Simulation summary

formula & space group & system & method & remark & result \\
\hline
TiIr & Cmmm & - & r²SCAN & - & lattice constant a 5.936 Å; lattice constant b 6.844 Å; lattice constant c 2.923 Å; density 13.43 g/cm³; mean distance to the nearest neighbour 2.656 Å; shortest distance from Ir to its first shell of neighbours 2.656 Å \\
In₂NAs & R3m, #160 & - & vdW-DF-C09 & - & volume 21.9 Å³/atom \\
GaNbO₄ & C2/m, #12 & +1.5% (010) biaxial strain & r2SCAN+rVV10 & - & energy relative to the unstrained cell 5.308 meV/atom; mean in-plane stress, positive in tension 4.442 GPa \\
ZrS2 & P63mc & - & LDA & - & volume 21.5 Å³/atom \\
ordered Ta₀.₅Nb₁.₅Se & P4mm, #99 & +1.5% (001) biaxial strain & r2SCAN+D3(BJ) & - & lattice constant a 3.429 Å; lattice constant c 9.717 Å; density 8.974 g/cm³; mean distance to the nearest neighbour 2.712 Å; shortest distance from Se to its first shell of neighbours 2.672 Å; longest distance from Se to its first shell of neighbours 2.791 Å \\
Zn₂LaSi₂ & P4/mmm, #123 & at the lattice parameters of Mg₂LaSi₂ & LDA & - & density of states within about 0.2 eV of the Fermi level 0.325 states/eV per atom \\
In₂B₃As₄Sb & Cm, #8 & - & r²SCAN & - & volume 19.6 Å³/atom \\
ordered Ca₂PI₀.₅Br₀.₅ & P2/m, #10 & - & GGA-PBEsol & doubtful & mean electron effective mass 0.44 m_e \\